Computed values

Rh2Ru2TcLi in No. 187
functional: DFT-r2SCAN
crystallographic density D_x: 10.40 g/cc
energy above the convex hull of competing phases: 71 meV per atom
cohesive energy: 5.27 eV per atom
N(E_F): 0.90 per eV per atom

Ag4CuI4Br in I-4
functional: r²SCAN+rVV10
crystallographic density D_x: 5.65 g/cc
energy above the convex hull of competing phases: 33 meV per atom
cohesive energy: 2.66 eV per atom

thorium oxide sulfide (ThOS) in No. 129
functional: DFT-r2SCAN
crystallographic density D_x: 8.68 g/cc
energy above the convex hull of competing phases: -110 meV per atom
cohesive energy: 7.27 eV per atom
lab value: density = 8.78 g/cm³ (tetragonal)

Ga2MgBr8 in No. 2
functional: r²SCAN+rVV10
crystallographic density D_x: 4.00 g/cc
energy above the convex hull of competing phases: 5 meV per atom
cohesive energy: 2.93 eV per atom

MoTiZnO6 in No. 146
functional: DFT-r2SCAN
crystallographic density D_x: 4.88 g/cc
energy above the convex hull of competing phases: 93 meV per atom
cohesive energy: 5.54 eV per atom

GaCoRh2 in No. 123
functional: DFT-r2SCAN
crystallographic density D_x: 10.45 g/cc
energy above the convex hull of competing phases: -2 meV per atom
cohesive energy: 5.00 eV per atom
N(E_F): 0.53 per eV per atom

Fe2LaP2 in No. 139
functional: DFT-PBE
crystallographic density D_x: 6.52 g/cc
energy above the convex hull of competing phases: -78 meV per atom
cohesive energy: 5.21 eV per atom
N(E_F): 0.80 per eV per atom

ScZrN2 in P4/mmm
functional: DFT-r2SCAN
crystallographic density D_x: 5.82 g/cc
energy above the convex hull of competing phases: -10 meV per atom
N(E_F): 0.21 per eV per atom

In2CaTe4 in No. 66
functional: r²SCAN+rVV10
crystallographic density D_x: 5.46 g/cc
cohesive energy: 3.32 eV per atom

PdCa2 in No. 62
functional: DFT-r2SCAN
crystallographic density D_x: 3.81 g/cc
energy above the convex hull of competing phases: 28 meV per atom
cohesive energy: 3.27 eV per atom
N(E_F): 0.47 per eV per atom

ε-tungsten hemicarbide
functional: DFT-r2SCAN
crystallographic density D_x: 16.86 g/cc
energy above the convex hull of competing phases: 127 meV per atom
cohesive energy: 7.84 eV per atom
N(E_F): 0.54 per eV per atom
lab value: W2C (hexagonal close-packed, P63/mmc): density = 17.34 g/cm³ (X-ray density); W2C (hexagonal): cohesive energy = 8.44 eV per atom (atomization energy from thermochemical data at 298 K)

BNT (NaBiTi2O6) in No. 4
functional: DFT-r2SCAN
crystallographic density D_x: 5.95 g/cc
cohesive energy: 5.62 eV per atom
lab value: Na0.5Bi0.5TiO3 (alloy, rhombohedral perovskite, R3c): density = 6.01 g/cm³ (ceramic, X-ray density, powder XRD Rietveld)

Pt3Ba8 in No. 148
functional: DFT-r2SCAN
crystallographic density D_x: 5.61 g/cc
energy above the convex hull of competing phases: 77 meV per atom
cohesive energy: 3.57 eV per atom
N(E_F): 0.71 per eV per atom

CaCu5-type Cu5Y
functional: DFT-r2SCAN
crystallographic density D_x: 7.71 g/cc
N(E_F): 0.46 per eV per atom

Be4Ti3B4 in No. 139
functional: DFT-PBEsol
crystallographic density D_x: 3.82 g/cc
N(E_F): 0.33 per eV per atom

pyrite-type rhodium disulphide
functional: DFT-PBEsol
crystallographic density D_x: 6.11 g/cc
N(E_F): 0.76 per eV per atom

ThMgNi2Bi2 in P-4m2
functional: r²SCAN+rVV10
crystallographic density D_x: 9.70 g/cc
energy above the convex hull of competing phases: 108 meV per atom
cohesive energy: 4.24 eV per atom
N(E_F): 0.04 per eV per atom

ReZn in P-3m1
functional: DFT-r2SCAN
crystallographic density D_x: 14.49 g/cc
cohesive energy: 4.51 eV per atom
N(E_F): 0.389 per eV per atom

HgBi2Se2Cl4 in No. 58
functional: DFT-r2SCAN
crystallographic density D_x: 6.14 g/cc
energy above the convex hull of competing phases: 2 meV per atom
cohesive energy: 2.54 eV per atom

Y2Sc2Si2C in I4/mmm
functional: DFT-r2SCAN
crystallographic density D_x: 3.88 g/cc
energy above the convex hull of competing phases: -92 meV per atom
cohesive energy: 5.63 eV per atom
N(E_F): 0.06 per eV per atom

TlPbLaF6 in P3
functional: DFT-PBEsol
crystallographic density D_x: 7.67 g/cc

HfTeCl2 in No. 71
functional: DFT-PBE
crystallographic density D_x: 4.70 g/cc
energy above the convex hull of competing phases: 238 meV per atom
cohesive energy: 4.16 eV per atom
N(E_F): 0.47 per eV per atom

CaLi2N2 in No. 139
functional: DFT-r2SCAN
crystallographic density D_x: 2.85 g/cc
cohesive energy: 3.40 eV per atom

Ir2ThGe2 in No. 129
functional: DFT-r2SCAN
crystallographic density D_x: 13.78 g/cc
energy above the convex hull of competing phases: -79 meV per atom
cohesive energy: 6.48 eV per atom
N(E_F): 0.55 per eV per atom